With LAK on r²SCAN geometries, we obtain for a Ga atom (bonded to 5 O; 1.99 Å from the defect) at an O vacancy holding one H (charge -1; as H on metal; the missing O was bonded to 1 Ga and 3 Zn; nearest metals Ga at 1.6 Å, Zn at 1.6 Å, Ga at 2.0 Å, Ga at 3.2 Å and Ga at 3.3 Å) in amorphous In-Ga-Zn oxide (In:Ga:Zn = 1:3:2) (remark: such values missed their lab check; a learned potential made the glass; it may ionize in a larger cell; metals trap two of the electrons, and in HSE06 such forms are almost never as stable as charge +1) a ⁷¹Ga quadrupolar coupling constant C_Q of -15.6 MHz.